Task: estimate the r²SCAN on r²SCAN+rVV10 geometries result for an N atom (in H4NSi; bonded to 2 H and Si; accepting an H bond from N) of the adsorbed product of the step N-SiH2I* + NH3 → N-SiH2(NH2)* + HI (earlier: SiH2I2 binds at N-H and loses I as HI) on β-Si3N4(0001) surface with 6.0 NH2 and 6.0 NH groups per nm² (adsorbate coverage of 0.67 per nm²) (remark: the product may have lower forms).
Answer: net Bader charge of the nitrogen atom in the ground state -1.60 e, Bader charge of N with the core hole (hole charge included) -1.39 e and gain in QTAIM electron population of the adsorbate due to the core hole (exaggerates the charge transfer) 0.14